DFT results

Ca3MnCo2Ru3P6 (space group F222) by PET-OMat-S (machine-learned potential) => heat of formation -0.87 eV atom⁻¹
CaZn (space group P6_3/mmc), Mg_{Ca} center, 6.25% Mg-doped by DFT (PBEsol) => electronic density of states near the Fermi level (within about 0.4 eV) 0.719 states/eV per atom
Y3In3ZrTe8 (space group R-3m) by r2SCAN+D3(BJ)-ATM+SOC => heat of formation -1.12 eV atom⁻¹
Zr6PtGe2 (space group P31m), Pt_{Zr}[0] center (4-fold site), relative to the pure elements, supercell of 27 atoms by DFT (r2SCAN) => energy of formation -0.41 eV
ordered InCl0.25I0.75 (space group Cmmm), Va_{Cl}[0] center, relative to the pure elements, supercell of 32 atoms by PET-OMat-S (machine-learned potential) (remark: doubtful: the cell's symmetry or starting geometry may have kept it from a lower structure) => energy of formation 2.81 eV
Sr2Mg4InGe3 (space group P-4m2), Mg_{Ge}[0] center (4-fold site), 30-atom supercell by DFT (PBEsol) => electronic density of states near the Fermi level (within about 0.4 eV) 0.265 states/eV per atom
Sc2ZrN3 (space group P-3m1), (11-20)-oriented surface, t_film = 9.5 Å by HSE12s => electronic density of states near the Fermi level (within about 0.2 eV) 0.231 states/eV per atom
Zr2Ti2CrN5 (space group I4/mmm), Va_{Zr}[0] center, 50-atom supercell by DFT (r2SCAN) => average outward movement of the atoms coordinating the defect site 0.087 angstrom, maximum host-atom displacement Δr_max 0.142 angstrom
Zr5RuFe4 (space group P4/mmm), (110)-oriented surface, t_film = 6.7 Å by DFT (r2SCAN) (remark: doubtful) => E_vac − EF 4.17 eV
Ta2SnO6 (space group C2/m), (010) surface, 7.7 Å film by HISS => computed minimum direct band gap 4.064 eV
SnS (stannous sulfide) (space group Cmc2_1), ultrathin sheet, 5-layer slab by HISS => E_vac − E_VBM 5.07 eV [measured: SnS (Pnma): ionisation energy 4.71 eV (single crystal, 300 K, XPS)]
ordered RbAl0.5Ga0.5Se1.5S0.5 (space group P1) by PET-MAD-S 1.6 (machine-learned potential) => bulk elastic modulus 16 GPa
IrWO4 (space group I4_1md) by PET-OMat-S (machine-learned potential) => highest phonon frequency at q = 0 for the cell used in the calculation 704.0 cm-1
ordered In0.25Ga0.75Te0.25Se0.75 (space group Cm) by HSE06+D3 => a-axis lattice constant 17.17 angstrom, b-axis lattice constant 3.892 angstrom, lattice parameter c 6.752 angstrom, density 5.112 g/cm3, mean nearest-neighbour distance 2.515 angstrom, conventional unit cell angle β 97.64 deg
BaSr2CaSb2O (space group I4mm), (100)-oriented surface, t_film = 4.9 Å by DFT-LDA (remark: doubtful: it includes the strain energy of another functional's geometry) => specific surface energy 0.69 J/m2
AgIn4 (space group I4/m), (001)-oriented surface, t_film = 7.3 Å by HISS (remark: doubtful: the cell's symmetry or starting geometry may have kept it from a lower structure) => E_vac − EF 4.25 eV